DFT results

the gas-phase reaction MoCl5 + HOSiH2OSiH2OH → Mo(OSiH2OSiH2OH)Cl4 + HCl, second reactant: a molecular model of a pair of neighbouring silanols; surface modeled: silica by PBE0-D3(BJ)//ωB97X-D3(BJ) (remark: not checked against measurements; the new group bends back onto the metal, which a surface may not allow) => Δ_rH(298 K) -59.3 kJ mol⁻¹
gas-phase reaction Ru(C2H5)Cp(CO) + Si(OH)3(Si(OH)3) → Ru(Si(OH)3)2(C2H5)Cp(CO), second reactant: a molecular model of an oxygen vacancy, which is an Si-Si bond; surface modeled: silica by PBE0-D3(BJ)//ωB97X-D3(BJ) (remark: not checked against measurements) => Δ_rH(298 K) -158.7 kJ mol⁻¹
gas-phase reaction SiCl3N(CH3)2 → CH3NCH2 + SiHCl3 by ωB97M(2)//PBE0-D3(BJ) (remark: not checked against measurements) => Δ_rH(298 K) 169.1 kJ mol⁻¹
the gas-phase reaction La(iBu)3 → LaH(iBu)2 + Me2C=CH2 by r2SCAN-D4//PBE0-D3(BJ) (remark: not checked against measurements) => ΔH_rxn at 298 K 110.2 kJ mol⁻¹
gas-phase reaction TiF4 + H2S → TiF3(SH) + HF by CCSD(T)//PBE0-D3(BJ) (remark: not checked against measurements) => ΔH_rxn at 298 K 80.2 kJ mol⁻¹
the gas-phase ligand exchange NbCl5 + Al(C2H5)3 → Nb(C2H5)Cl4 + Al(C2H5)2Cl by r2SCAN-D4//ωB97X-D3(BJ) (remark: not checked against measurements) => Δ_rH(298 K) -65.0 kJ mol⁻¹
protolytic elimination of HI from NbI5 + HCOOH to form Nb(HCOO)I4 in the gas phase by PBE0-D3(BJ)//ωB97X-D3(BJ) (remark: the same calculation in ωB97M-V missed its lab check on transition metals' reaction enthalpies) => Δ_rH(298 K) 4.0 kJ mol⁻¹
gas-phase reaction Zn(OMe)2 + H2O → Zn(OH)(OMe) + MeOH by CCSD(T)//PBE0-D3(BJ) (remark: not checked against measurements) => ΔH_rxn at 298 K -4.1 kJ mol⁻¹
vapor-phase conversion of TaCl5 to Ta(CH3N(CH3)NH)Cl4 by protonolysis with (CH3)2NNH2 (byproduct HCl) by r2SCAN-D4//ωB97X-D3(BJ) (remark: the same calculation in ωB97M-V missed its lab check on transition metals' reaction enthalpies) => Δ_rH(298 K) -19.5 kJ mol⁻¹
the gas-phase addition MoO2Cl2 + N2H4 → MoO(NH2NH)(OH)Cl2 by CCSD(T)//ωB97X-D3(BJ) (remark: not checked against measurements) => Δ_rH(298 K) -26.2 kJ mol⁻¹
gas-phase reaction HfCl4 + Si(OH)(NH2)3 → Hf(OSi(NH2)3)Cl3 + HCl, second reactant: a molecular model of a silanol on nitride; surface modeled: silicon nitride by r2SCAN-D4//ωB97X-D3(BJ) (remark: not checked against measurements; the new group bends back onto the metal, which a surface may not allow) => Δ_rH(298 K) -42.0 kJ mol⁻¹
the gas-phase ligand exchange TiF4 + Zn(C2H5)2 → Ti(C2H5)F3 + Zn(C2H5)F by PW6B95-D3(BJ)//ωB97X-D3(BJ) (remark: not checked against measurements) => Δ_rH(298 K) 58.8 kJ mol⁻¹
the gas-phase silylation B(CH3)3 + SiH4 → CH3B(CH3)SiH3 + CH4 by PBE0-D3(BJ)//ωB97X-D3(BJ) (remark: not checked against measurements) => Δ_rH(298 K) 20.8 kJ mol⁻¹
gas-phase reaction InEtCl2 → InHCl2 + C2H4 by CCSD(T)//PBE0-D3(BJ) (remark: not checked against measurements) => ΔH_rxn at 298 K 113.1 kJ mol⁻¹
gas-phase silylation Cu(Me-amd) + Si2H6 → Cu(SiH3) + SiH3N(C(CH3)(NCH3))(CH3), Me-amd: N,N'-dimethylacetamidinate by ωB97M-V//ωB97X-D3(BJ) (remark: not checked against measurements) => Δ_rH(298 K) -66.3 kJ mol⁻¹, ΔG_rxn (100 °C, 1 bar) -63.9 kJ mol⁻¹, ΔG_rxn (200 °C, 1 bar) -62.9 kJ mol⁻¹, ΔG_rxn (300 °C, 1 bar) -61.8 kJ mol⁻¹, ΔG_rxn (400 °C, 1 bar) -60.7 kJ mol⁻¹
gas-phase reaction Si3H8 → SiH(SiH3) + SiH4 by ωB97M-V//PBE0-D3(BJ) => ΔH_rxn at 298 K 218.8 kJ mol⁻¹, Gibbs free energy change of the reaction at 298 K and 1 bar 175 kJ mol⁻¹, Gibbs free energy change of the reaction at 500 K and 1 bar 145 kJ mol⁻¹, Gibbs free energy change of the reaction at 700 K and 1 bar 115 kJ mol⁻¹
gas-phase reaction Al(Me-amd)(C2H5)2 → Al(Me-amd) + CH3CH2CH2CH3, Me-amd: N,N'-dimethylacetamidinate by ωB97M-V//PBE0-D3(BJ) (remark: not checked against measurements) => Δ_rH(298 K) 147.9 kJ mol⁻¹
gas-phase silyl group transfer between Si(OCH3)4 and Si2H6 producing CH3OSi(OCH3)(SiH3)OCH3 and SiH3OCH3 by PBE0-D3(BJ)//ωB97X-D3(BJ) (remark: not checked against measurements) => Δ_rH(298 K) 46.4 kJ mol⁻¹
protolytic elimination of HBr from SiBr4 + HCOOH to form SiBr3OCHO in the gas phase by CCSD(T)//ωB97X-D3(BJ) => Δ_rH(298 K) -5.9 kJ mol⁻¹
gas-phase reaction ZrCp(NMe2)3 + NH3 → ZrCp(NH2)(NMe2)2 + HNMe2 by CCSD(T)//PBE0-D3(BJ) (remark: not checked against measurements) => ΔH_rxn at 298 K 5.0 kJ mol⁻¹
gas-phase reaction Co(Me-amd)3 + H2O → Co(OH)(Me-amd)2 + HMe-amd, Me-amd: N,N'-dimethylacetamidinato by ωB97M-V//PBE0-D3(BJ) (remark: not checked against measurements) => ΔH_rxn at 298 K 76.8 kJ mol⁻¹, Gibbs free energy change of the reaction at 298 K and 1 bar 60 kJ mol⁻¹, Gibbs free energy change of the reaction at 500 K and 1 bar 46 kJ mol⁻¹, Gibbs free energy change of the reaction at 700 K and 1 bar 31 kJ mol⁻¹
abstraction SiH3N(CH3)2(g) + OH(g) → SiH3N(CH2)(CH3)(g) + H2O(g) by ωB97M-V//ωB97X-D3(BJ) => Δ_rH(298 K) -108.3 kJ mol⁻¹, ΔG_rxn (100 °C, 1 bar) -114.7 kJ mol⁻¹, ΔG_rxn (200 °C, 1 bar) -116.6 kJ mol⁻¹, ΔG_rxn (300 °C, 1 bar) -118.6 kJ mol⁻¹, ΔG_rxn (400 °C, 1 bar) -120.6 kJ mol⁻¹
homogeneous gas reaction in which Co(CH2CHCH2)(CO)2 oxidatively adds HCl to afford CoH(CH2CHCH2)Cl(CO)2 by PW6B95-D3(BJ)//ωB97X-D3(BJ) (remark: the same calculation in ωB97M-V missed its lab check on transition metals' reaction enthalpies; a species has a lower, rearranged form; the path may end in a higher isomer of the product) => Δ_rH(298 K) -30.2 kJ mol⁻¹
the gas-phase reaction SiH3(NHEt) → SiH2 + EtNH2 by r2SCAN-D4//PBE0-D3(BJ) (remark: not checked against measurements) => ΔH_rxn at 298 K 291.4 kJ mol⁻¹
gas-phase reaction Sn(OEt)4 → SnH(OEt)3 + MeCHO by CCSD(T)//PBE0-D3(BJ) (remark: not checked against measurements) => ΔH_rxn at 298 K 91.4 kJ mol⁻¹
the gas-phase reaction Si(OEt)4 + NH3 → Si(NH2)(OEt)3 + EtOH by PBE0-D3(BJ) (remark: not checked against measurements) => ΔH_rxn at 298 K 48.1 kJ mol⁻¹, entropy change of the reaction at 298 K and 1 bar 53 J/(mol K)
gas-phase reaction GaMe2(OiPr) → GaHMe2 + Me2CO by ωB97M-V//PBE0-D3(BJ) (remark: not checked against measurements) => ΔH_rxn at 298 K 116.4 kJ mol⁻¹, Gibbs free energy change of the reaction at 298 K and 1 bar 65 kJ mol⁻¹, Gibbs free energy change of the reaction at 500 K and 1 bar 30 kJ mol⁻¹, Gibbs free energy change of the reaction at 700 K and 1 bar -6 kJ mol⁻¹
gas-phase reaction Mo(CO)5 + Si(NH2)(OSiH3)3 → MoH(NHSi(OSiH3)3)(CO)5, second reactant: a molecular model of an amino group on oxide; surface modeled: silicon oxynitride by PBE0-D3(BJ)//ωB97X-D3(BJ) (remark: not checked against measurements; the pair has a much lower bound form, so the molecule may stay on the site instead; the product's new H bridges the metal and a ligand's carbon) => Δ_rH(298 K) 47.4 kJ mol⁻¹
gas-phase reaction InMe2(dmp) + HF → InMe2F + NMe2Pr, dmp: 3-dimethylaminopropyl by ωB97M(2)//PBE0-D3(BJ) (remark: not checked against measurements) => ΔH_rxn at 298 K -43.3 kJ mol⁻¹
insertion reaction AlF3 + SiF2 → Al(SiF3)F2 in the gas phase by PBE0-D3(BJ)//ωB97X-D3(BJ) => Δ_rH(298 K) -123.8 kJ mol⁻¹
the gas-phase addition MoO2I2 + HCl → MoO(OH)ClI2 by r2SCAN-D4//ωB97X-D3(BJ) (remark: not checked against measurements) => Δ_rH(298 K) -0.6 kJ mol⁻¹
the gas-phase reaction MoH2Cp2 + Si(OH)(NH2)3 → MoH(OSi(NH2)3)Cp2 + H2, second reactant: a molecular model of a silanol on nitride; surface modeled: silicon nitride by ωB97M-V//ωB97X-D3(BJ) (remark: not checked against measurements) => Δ_rH(298 K) 20.7 kJ mol⁻¹, ΔG_rxn (100 °C, 1 bar) 46.4 kJ mol⁻¹, ΔG_rxn (200 °C, 1 bar) 53.9 kJ mol⁻¹, ΔG_rxn (300 °C, 1 bar) 61.3 kJ mol⁻¹, ΔG_rxn (400 °C, 1 bar) 68.6 kJ mol⁻¹